Simulation summary

Calculations on electron transport in KBe$_{2}$B$_{3}$O$_{7}$ [C2/c] with HSE06 + spin-orbit coupling yield a Seebeck coefficient S at T = 300 K and doping concentration 1e+18 cm⁻³ of -423 uV/K, a Seebeck coefficient S at T = 300 K and doping concentration 1e+19 cm⁻³ of -231 uV/K and a Seebeck coefficient S at T = 300 K and doping concentration 1e+20 cm⁻³ of -77 uV/K.